Simulation summary

Au₅Rb₇H₂ (Immm, orthorhombic) | r2SCAN | wavelength at the reflectance minimum: 600 nm | reflectivity at the dip: 3 %
Rh₃Se₄ (P1̄, triclinic) | r2SCAN | Rh–Se nearest-neighbor distance: 2.42 angstrom
RuMg₅ (C2/m, monoclinic) | r2SCAN | ε1 at 633 nm: 1.0 | ε2 at 633 nm: 20
Rh₂CuSe₄ (C2/m, monoclinic) | r2SCAN | unscreened plasma frequency: 3.06 eV | RMS Fermi velocity: 3.61 ×10⁵ m/s | electrical resistivity times electron MFP: 21.4 ×10⁻¹⁶ Ω m² | lowest free-carrier plasma energy: 2.54 eV | plasma frequency along the direction where it is highest: 3.47 eV | electrical resistivity times electron mean free path (ρ·λ) for transport along the best axis: 16.9 ×10⁻¹⁶ Ω m²